Simulation summary

| crystal | case | method | remark | result |
|---|---|---|---|---|
| amorphous HfO2 with 6.7 OH per nm² | (cyclopentadienyl)tris(dimethylamido)hafnium adsorbed on a full inhibitor layer of octylphosphonic acid (bound by OctPO3H2 + OH* → PC8H17O3* + H* + H2O; 5.0 per nm²), 1.19 nm² cell | r2SCAN+rVV10 | not checked against measurements; one patch of a glass that a learned potential made; the reference layer relaxed to a lower form | adsorption energy for molecular (undissociated) adsorption, negative if favourable -0.63 eV |
| dehydrated surface of amorphous SiO$_{2}$ bearing strained, exposed Si centers and 1.4 free OH groups per square nanometer | reaction HfCl4 → HfCl3* + Cl* at a full inhibitor layer of (dimethylamino)trimethylsilane (bound by SiMe3(NMe2) → SiC3H9* + C2H6N*; 0.7 per nm²), supercell area of 1.45 nm² | ωB97M-V//r2SCAN+rVV10 | not checked against measurements; one patch of a glass that a learned potential made; the slab has a lower form | E$_{TS}$ relative to the separated reactants -0.27 eV; surface reaction barrier starting from the adsorbed state 0.79 eV; transition-state energy difference between the inhibited and uninhibited surfaces (inhibited − uninhibited, each at its best site) 0.80 eV; reaction energy to the adsorbed products, relative to the separated reactants -1.50 eV |
| bare Ru(0001) | H2O adsorbed on a full inhibitor layer of diethyl sulfide (bound by Et2S → C2H5S* + C2H5*; 2.5 per nm²), 1.57 nm² cell | rev-vdW-DF2//r2SCAN+rVV10 | r2SCAN+rVV10 missed its lab check on layers' densities and losses; the reference surface relaxed to a lower form | adsorption energy for molecular (undissociated) adsorption, negative if favourable -0.35 eV |
| bare W(110) | (cyclopentadienyl)tris(dimethylamido)hafnium adsorbed on a full inhibitor layer of butyltrihydroxysilane (bound by Si(nBu)(OH)3 → SiC4H11O3* + ½ H2; 5.4 per nm²), 1.48 nm² cell | transition-state theory on optB88-vdW//r2SCAN+rVV10 | not checked against measurements; with estimated vibrations | 150 °C rate constant for desorption as the intact molecule, as log10(k/s⁻¹) 11.3; 250 °C rate constant for desorption as the intact molecule, as log10(k/s⁻¹) 12.8 |